First-principles data

DFT-r2SCAN gives SnS2 (Fd-3m) a vib. free energy (50 K) of 38 meV atom⁻¹, a vib. free energy (100 K) of 35 meV atom⁻¹, a vib. free energy (200 K) of 20 meV atom⁻¹, a vib. free energy (298 K) of -6 meV atom⁻¹, a vib. free energy (600 K) of -125 meV atom⁻¹ and a vib. free energy (1000 K) of -343 meV atom⁻¹.
DFT-r2SCAN gives LiTl3F6 (#225) a vib. free energy (50 K) of 31 meV atom⁻¹, a vib. free energy (100 K) of 25 meV atom⁻¹, a vib. free energy (200 K) of 0.0 meV atom⁻¹, a vib. free energy (298 K) of -34 meV atom⁻¹, a vib. free energy (600 K) of -183 meV atom⁻¹ and a vib. free energy (1000 K) of -439 meV atom⁻¹.
r²SCAN+rVV10 gives InSeS (#14) a vib. free energy (50 K) of 29 meV atom⁻¹, a vib. free energy (100 K) of 24 meV atom⁻¹, a vib. free energy (200 K) of 2 meV atom⁻¹, a vib. free energy (298 K) of -30 meV atom⁻¹, a vib. free energy (600 K) of -173 meV atom⁻¹ and a vib. free energy (1000 K) of -422 meV atom⁻¹.
DFT-r2SCAN gives hexagonal nickel monoselenide a vib. free energy (50 K) of 28 meV atom⁻¹, a vib. free energy (100 K) of 25 meV atom⁻¹, a vib. free energy (200 K) of 6 meV atom⁻¹, a vib. free energy (298 K) of -25 meV atom⁻¹, a vib. free energy (600 K) of -161 meV atom⁻¹ and a vib. free energy (1000 K) of -402 meV atom⁻¹.
r²SCAN+rVV10 gives BaZnOTe (#186) a vib. free energy (50 K) of 32 meV atom⁻¹, a vib. free energy (100 K) of 26 meV atom⁻¹, a vib. free energy (200 K) of 4 meV atom⁻¹, a vib. free energy (298 K) of -28 meV atom⁻¹, a vib. free energy (600 K) of -171 meV atom⁻¹ and a vib. free energy (1000 K) of -419 meV atom⁻¹.
DFT-r2SCAN gives Pt7Cu (#225) a vib. free energy (50 K) of 22 meV atom⁻¹, a vib. free energy (100 K) of 17 meV atom⁻¹, a vib. free energy (200 K) of -8 meV atom⁻¹, a vib. free energy (298 K) of -44 meV atom⁻¹, a vib. free energy (600 K) of -198 meV atom⁻¹ and a vib. free energy (1000 K) of -463 meV atom⁻¹.
DFT-r2SCAN gives hexagonal yttrium(III) phosphate a vib. free energy (50 K) of 89 meV atom⁻¹, a vib. free energy (100 K) of 87 meV atom⁻¹, a vib. free energy (200 K) of 79 meV atom⁻¹, a vib. free energy (298 K) of 64 meV atom⁻¹, a vib. free energy (600 K) of -12 meV atom⁻¹ and a vib. free energy (1000 K) of -166 meV atom⁻¹.
DFT-r2SCAN gives MgAlCrS4 (#74) a vib. free energy (50 K) of 49 meV atom⁻¹, a vib. free energy (100 K) of 48 meV atom⁻¹, a vib. free energy (200 K) of 37 meV atom⁻¹, a vib. free energy (298 K) of 18 meV atom⁻¹, a vib. free energy (600 K) of -80 meV atom⁻¹ and a vib. free energy (1000 K) of -269 meV atom⁻¹.